{"formula": "CoW2", "sg": "Cmmm", "xc": "BLYP", "remark": "doubtful: it includes the strain energy of another functional's geometry", "formation energy per atom [eV atom⁻¹]": 0.21}
{"formula": "Mg3MoP4", "sg": "Pmn2_1", "xc": "DFT-LDA", "calculated band gap E_g [eV]": 0.65}